First-principles data

DD-RSH-CAM predicts that interstitial Ar in α-MoO3 [Pnma] has a shortest Ar–O bond length, q = +2 of 2.39 Å and a shortest Ar–O bond length, q = 0 of 2.56 Å.